rVV10 gives a Re atom occupying a Mo lattice site (site 1 of 3) in ordered W<sub>0.25</sub>Mo<sub>0.75</sub>S<sub>1.5</sub>Te<sub>0.5</sub> (space group P3m1) (substitution level 1/9) a substitution energy E<sub>sub</sub> of 1.71 eV.
rigid-ion Morse (force field) predicts that BaMgO<sub>2</sub> (space group Pnma) has a lowest zone-center optical phonon frequency (negative if imaginary) of 76.84 cm-1.